Calculated properties

| compound | space group | method | result | observed |
|---|---|---|---|---|
| TiMo | Fd-3m | r²SCAN | calculated density 7.514 g/cm³; average nearest-neighbour interatomic distance 2.743 angstrom; cell length a 6.335 angstrom; ⟨d⟩ from the Ti site to its 8 NNs 2.743 angstrom | - |
| S2Se2Te2Zr3 | C2/m | r2SCAN+D3(BJ) | calculated density 5.129 g/cm³; average nearest-neighbour interatomic distance 2.661 angstrom; cell length a 14.87 angstrom; b 3.795 angstrom; c lattice constant 8.976 angstrom; interaxial angle β in the conventional cell 106.3 ° | - |
| AlMg3Ti4 | P4/mmm | r²SCAN | calculated density 3.359 g/cm³; average nearest-neighbour interatomic distance 2.845 angstrom; cell length a 3.291 angstrom; c lattice constant 13.30 angstrom; average distance from the Ti site to its first coordination shell 2.973 angstrom | - |
| AsBi2Ge2Mg2P | C2 | r²SCAN | calculated density 5.299 g/cm³; average nearest-neighbour interatomic distance 2.525 angstrom; cell length a 13.23 angstrom; b 6.328 angstrom; c lattice constant 6.004 angstrom; interaxial angle β in the conventional cell 116.5 ° | - |
| CHfN3V3 | I4mm | r²SCAN | calculated density 8.333 g/cm³; average nearest-neighbour interatomic distance 2.079 angstrom; cell length a 4.236 angstrom; c lattice constant 8.559 angstrom; ⟨d⟩ from the V site to its 6 NNs 2.120 angstrom | - |
| AgCa4Zn | I422 | r²SCAN | calculated density 2.973 g/cm³; average nearest-neighbour interatomic distance 3.217 angstrom; mean separation ⟨d⟩ between silver and its 10 closest neighbors 3.245 angstrom; mean separation ⟨d⟩ between zinc and its 10 closest neighbors 3.245 angstrom | - |
| AlWN3 | Ama2 | r²SCAN | calculated density 6.258 g/cm³; average nearest-neighbour interatomic distance 1.822 angstrom; cell length a 3.258 angstrom; c lattice constant 5.423 angstrom; ⟨d⟩ from the Al site to its 6 NNs 2.308 angstrom | - |
| GeHfP | P4/nmm | r²SCAN | calculated density 8.929 g/cm³; average nearest-neighbour interatomic distance 2.627 angstrom; cell length a 3.588 angstrom; c lattice constant 8.152 angstrom; ⟨d⟩ from the Hf site to its 9 NNs 2.784 angstrom | - |
| Pb2Se3 | R-3m | r2SCAN+rVV10 | calculated density 7.897 g/cm³; average nearest-neighbour interatomic distance 2.896 angstrom; cell length a 4.165 angstrom; c lattice constant 27.35 angstrom; ⟨d⟩ from the Pb site to its 6 NNs 2.956 angstrom | - |
| MgS2 | Pnnm | r²SCAN | calculated density 2.533 g/cm³; average nearest-neighbour interatomic distance 2.246 angstrom; cell length a 4.924 angstrom; b 6.099 angstrom; c lattice constant 3.860 angstrom; ⟨d⟩ from the S site to its 4 NNs 2.463 angstrom | - |
| Mg2N6SrZr3 | C2/m | r²SCAN | calculated density 5.365 g/cm³; average nearest-neighbour interatomic distance 2.233 angstrom; cell length a 5.700 angstrom; b 9.868 angstrom; c lattice constant 5.758 angstrom; interaxial angle β in the conventional cell 109.3 ° | - |
| LuSi2SrZn2 | P-3m1 | r²SCAN | calculated density 5.927 g/cm³; average nearest-neighbour interatomic distance 2.654 angstrom; cell length a 4.133 angstrom; c lattice constant 8.514 angstrom; ⟨d⟩ from the Lu site to its 12 NNs 3.030 angstrom | - |
| AsBi2In4P | P-42m | r²SCAN | calculated density 6.296 g/cm³; average nearest-neighbour interatomic distance 2.696 angstrom; cell length a 6.353 angstrom; c lattice constant 6.424 angstrom; ⟨d⟩ from the Bi site to its 4 NNs 2.868 angstrom | - |
| AgI4InRb2 | P2/m | r²SCAN | calculated density 4.364 g/cm³; average nearest-neighbour interatomic distance 3.273 angstrom; cell length a 8.441 angstrom; b 5.047 angstrom; c lattice constant 8.529 angstrom; interaxial angle β in the conventional cell 109.3 ° | - |
| CaZrF6 | C2/m | GGA-PBEsol | calculated density 2.643 g/cm³; average nearest-neighbour interatomic distance 2.039 angstrom; cell length a 10.42 angstrom; b 6.018 angstrom; c lattice constant 6.017 angstrom; interaxial angle β in the conventional cell 125.3 ° | - |
| Pd2Re | Cmcm | r²SCAN | calculated density 15.13 g/cm³; average nearest-neighbour interatomic distance 2.670 angstrom; cell length a 8.134 angstrom; b 4.823 angstrom; c lattice constant 4.465 angstrom; ⟨d⟩ from the Pd site to its 12 NNs 2.748 angstrom | - |
| Be2CdHg2O5 | R3m | r²SCAN | calculated density 8.390 g/cm³; average nearest-neighbour interatomic distance 1.835 angstrom; cell length a 3.109 angstrom; c lattice constant 43.37 angstrom; ⟨d⟩ from the Be site to its 4 NNs 1.786 angstrom | - |
| Be2CdSe4Zn | P3m1 | r²SCAN | calculated density 4.988 g/cm³; average nearest-neighbour interatomic distance 2.333 angstrom; cell length a 3.878 angstrom; c lattice constant 13.08 angstrom; ⟨d⟩ from the Se site to its 4 NNs 2.409 angstrom | - |
| KBO2 | I-42d | r²SCAN | calculated density 3.400 g/cm³; average nearest-neighbour interatomic distance 1.789 angstrom; cell length a 4.852 angstrom; c lattice constant 6.796 angstrom; ⟨d⟩ from the K site to its 4 NNs 2.673 angstrom | KBO2 (R-3c): density 2.3 g/cm³ (298 K) |
| BeHg2Se5Zn2 | I-4m2 | HSE | calculated density 6.447 g/cm³; average nearest-neighbour interatomic distance 2.456 angstrom; cell length a 4.041 angstrom; c lattice constant 29.53 angstrom; ⟨d⟩ from the Be site to its 4 NNs 2.315 angstrom | - |
| CdHg3STe4Zn | Cm | r²SCAN | calculated density 6.919 g/cm³; average nearest-neighbour interatomic distance 2.653 angstrom; cell length a 14.81 angstrom; b 4.488 angstrom; c lattice constant 10.95 angstrom; interaxial angle β in the conventional cell 119.4 ° | - |
| GaSb3STe5 | R3m | r2SCAN+rVV10 | calculated density 6.174 g/cm³; average nearest-neighbour interatomic distance 2.894 angstrom; cell length a 4.148 angstrom; c lattice constant 59.82 angstrom; ⟨d⟩ from the Ga site to its 6 NNs 2.878 angstrom | - |
| InGa3N2As2 | R3m | r²SCAN | calculated density 5.832 g/cm³; average nearest-neighbour interatomic distance 2.168 angstrom; cell length a 3.638 angstrom; c lattice constant 37.41 angstrom; ⟨d⟩ from the N site to its 4 NNs 2.134 angstrom | - |
| AsB3GaN3 | P3m1 | r²SCAN | calculated density 4.958 g/cm³; average nearest-neighbour interatomic distance 1.686 angstrom; cell length a 2.946 angstrom; c lattice constant 9.764 angstrom; average distance from the B site to its first coordination shell 1.717 angstrom | - |
| AlAs5BGa3 | R3m | r²SCAN | calculated density 4.911 g/cm³; average nearest-neighbour interatomic distance 2.339 angstrom; cell length a 3.894 angstrom; c lattice constant 48.01 angstrom; average distance from the As site to its first coordination shell 2.387 angstrom | - |
| PbSn3S4 | Cmmm | r²SCAN | calculated density 5.739 g/cm³; average nearest-neighbour interatomic distance 2.907 angstrom; cell length a 8.272 angstrom; b 11.69 angstrom; c lattice constant 4.137 angstrom; mean separation ⟨d⟩ between sulfur and its 6 closest neighbors 2.925 angstrom | - |
| CNbSnTi | P-6m2 | r²SCAN | calculated density 7.381 g/cm³; average nearest-neighbour interatomic distance 2.361 angstrom; cell length a 3.176 angstrom; c lattice constant 13.98 angstrom; ⟨d⟩ from the Sn site to its 12 NNs 3.071 angstrom | - |
| Hg2Li2PSb | R3m | GGA-PBEsol | calculated density 7.341 g/cm³; average nearest-neighbour interatomic distance 2.655 angstrom; cell length a 4.490 angstrom; c lattice constant 22.07 angstrom; ⟨d⟩ from the Hg site to its 10 NNs 3.012 angstrom | - |
| AgCuGa2Zr8 | P422 | r²SCAN | calculated density 7.125 g/cm³; average nearest-neighbour interatomic distance 2.760 angstrom; cell length a 6.877 angstrom; c lattice constant 5.129 angstrom; mean separation ⟨d⟩ between copper and its 2 closest neighbors 2.564 angstrom; mean separation ⟨d⟩ between silver and its 2 closest neighbors 2.564 angstrom | - |
| Cd5Cu | P4/mmm | r²SCAN | calculated density 8.818 g/cm³; average nearest-neighbour interatomic distance 2.922 angstrom; cell length a 3.093 angstrom; c lattice constant 12.31 angstrom; ⟨d⟩ from the Cd site to its 12 NNs 3.069 angstrom | - |
| Cu2Se4ZnZr | I-4 | r²SCAN | calculated density 5.389 g/cm³; average nearest-neighbour interatomic distance 2.447 angstrom; cell length a 5.677 angstrom; c lattice constant 11.46 angstrom; ⟨d⟩ from the Zr site to its 4 NNs 2.560 angstrom | - |
| GaO2PSe2 | P1 | r²SCAN | calculated density 3.772 g/cm³; average nearest-neighbour interatomic distance 1.819 angstrom; cell length a 5.081 angstrom; b 5.557 angstrom; c lattice constant 5.673 angstrom; ⟨d⟩ from the O site to its 2 NNs 1.708 angstrom | - |